| crystal | symmetry | system | functional | result |
|---|---|---|---|---|
| Cs3BaSiAsS3 | P1, triclinic | - | HSE06+D3 | calculated least direct gap 2.56 eV; calculated band gap with spin-orbit coupling 2.53 eV; density 4.33 g/cm³; energy above competing phases 138 meV/atom |
| MoRe7Al4 | P4mm, tetragonal | - | r2SCAN | formation energy -0.2 eV per atom |
| (111) ordered LiMg0.3Zn0.7N surface | C222, orthorhombic | - | r2SCAN | surface energy 1.2 J/m² |
| BaBeH2F2 | Pnma | (210) surface | r2SCAN | surface energy 0.4 J/m² |